Ta5Zn (P4/mmm) by DFT (r2SCAN) -> free-carrier plasma frequency 5.16 eV, rms Fermi velocity ⟨v_F²⟩^(1/2) 4.49 ×10⁵ m/s, ρ_0λ product 8.82 ×10⁻¹⁶ Ω m², min. plasma freq. 3.12 eV, maximum plasma frequency 5.92 eV, product of bulk resistivity and mean free path (ρ_0λ) along the optimal axis 6.69 ×10⁻¹⁶ Ω m²
SrPt3Bi3 (P63/m) by r²SCAN+rVV10 -> free-carrier plasma frequency 3.07 eV, rms Fermi velocity ⟨v_F²⟩^(1/2) 3.60 ×10⁵ m/s, ρ_0λ product 20.2 ×10⁻¹⁶ Ω m², min. plasma freq. 2.19 eV, maximum plasma frequency 4.33 eV, product of bulk resistivity and mean free path (ρ_0λ) along the optimal axis 10.9 ×10⁻¹⁶ Ω m²